DFT results

| Crystal | Space group | System | Method | Remark | Result |
|---|---|---|---|---|---|
| C$_{18}$H$_4$Cl$_4$As$_4$S$_4$ | No. 2 | at 0.5 GPa | rVV10 | without LO-TO splitting | top optical phonon 3110 cm-1 |
| Ag$_6$NiO$_4$ | No. 186 | - | PBE+U | - | net moment 0.00 μB/atom |